F6RhZn(10-10) slab (space group R-3, #148), film 5.8 angstroms in thickness / r2SCAN / surface energy: 0.40 J/m2
Nb3CN2 (space group R32), neutral Nb vacancy (site 1 of 2), 48-atom cell / r2SCAN / mean outward shift of the defect site's first shell of neighbours: 0.070 Å / largest shift of a host atom: 0.109 Å
Hf2ZrTi2S10 (space group P3m1), Bi substituting for Ti (site 1 of 2), 1 in 6 / rVV10 / theoretical gap between filled and empty levels: 0.000 eV
GeMgNb2O8 (space group Cm, #8), neutral interstitial Mg, 36-atom cell, μi = μi(pure element) / PBEsol (remark: doubtful: the cell isn't fully relaxed) / defect formation energy: -0.20 eV